formula, symmetry, system, method, remark, energy of substitution [eV]
K2NiF4-type Ca2SiO4, -, "Ti substitutional on Ca, substituted fraction x = 1/10", BEEF-vdW, doubtful: it includes the strain energy of another functional's geometry, 3.62
Ni2CoV3Si3, P3m1, "Ga substitutional on Si (site 2 of 3), substituted fraction x = 1/12", PBEsol, "doubtful: the cells may be in different spin or electronic states, so their differences needn't come from the stated change", 0.52
ZrSi2, C2/c, "vanadium substitutional on Zr, substituted fraction x = 1/10", HSE06, -, 1.97
ordered Ge0.75Si0.25, Pmm2, "In substitutional on Ge (next to 4 Ge), substituted fraction x = 1/24", r2SCAN, -, 0.68
Al3Pt4Ca2Si, P-4m2, "Ga substitutional on Al (5-fold site), substituted fraction x = 1/12", HSE06, -, 0.32
InY2N, R-3m, "C substitutional on N, substituted fraction x = 1/7", r2SCAN, -, 2.35
IrTa, Pmma, "Au substitutional on Ir (site 1 of 2), substituted fraction x = 1/12", HSE06, -, 1.59
pyrite-type PdSe2, -, "Sb substitutional on Pd, substituted fraction x = 1/8", PET-OMAD-S (machine-learned potential), -, 1.20
Ga5Al2P4Sb3, Cm, "S substituting for Sb (site 2 of 3), 1 in 9", r2SCAN, doubtful, -0.47
Pb6MgS7, P-1, "Sb substitutional on S (site 4 of 4), substituted fraction x = 1/14", PET-OMAD-S (machine-learned potential), -, 2.17
InGa6As7, Imm2, "Be substituting for Ga (site 2 of 3), 1 in 12", r2SCAN, -, 0.81
sphalerite ZnTe, -, "Sn substitutional on Zn, substituted fraction x = 1/16", LDA, doubtful: it includes the strain energy of another functional's geometry, 1.82
9R-BaRuO3, R-3m, "La substituting for Ba (site 2 of 2), 1 in 6", SOGGA, doubtful: it includes the strain energy of another functional's geometry, -0.95
Bi2SrO4, C2/m, "As substitutional on O (site 3 of 4), substituted fraction x = 1/16", r2SCAN+D3(BJ)-ATM, -, 4.81
InPd2F8, C2/m, "Cl substitutional on F (site 3 of 3), substituted fraction x = 1/24", r2SCAN, -, 1.78
Sn2Ca3O7, Cmc21, "S substitutional on O (next to 2 Ca and 2 Sn), substituted fraction x = 1/14", r2SCAN, -, 3.42